Calculated properties

| crystal | space group | method | remark | result |
|---|---|---|---|---|
| Ga2AlSb3 | #119 | r²SCAN with spin–orbit coupling | The undoped crystal's own electrons and holes change the coefficient by 10 μV/K or more up to 10¹⁹ per cm³ at 900 K, and the second set's often at heavier doping and lower temperature too. Those values hang on the gap, and on giving electrons and holes the same relaxation time. r2SCAN usually makes a gap too narrow. HSE06 gives these bands a gap of 0.96 eV | intrinsic a-axis conductivity per unit relaxation time (σ_a/τ) at T = 300 K 3.8e-06 ×10¹⁸ per Ω m s |
| ScPt2B | #180 | r2SCAN | - | electric field gradient asymmetry η at the boron nucleus 0.05 |